| compound | space group | system | functional | remark | theoretical E_g^dir [eV] |
|---|---|---|---|---|---|
| SnSi2Ge3 | P3m1 | -2.4% biaxial strain in the (11-20) plane | HSE06 | doubtful: the k-points may have missed a band edge, or a crossing of bands | 0.323 |
| Zr2Se3S | Cm | +1% biaxial strain in the (100) plane, other dimensions held | HSE06@PBE | doubtful: the step to a band edge, which was taken from another method's bands, may not hold here | 1.050 |
| BNbO4 | I4_1/amd | +3% shear strain between [110] and [001] | GGA-PBE | - | 2.645 |
| 1T-HfS2 | P-3m1 | +1% uniaxial strain along [1-100] | HSE06@PBE | - | 2.848 |